DFT results

AgAlTe$_{2}$(101) (I$\bar{4}$2d)/ZnO(11$\bar{2}$0) (P6$_{3}$mc) interface by r²SCAN+rVV10 with HSE06 band edges → band offset VBM(film) − VBM(substrate) 1.30 eV, band offset CBM(film) − CBM(substrate) 0.742 eV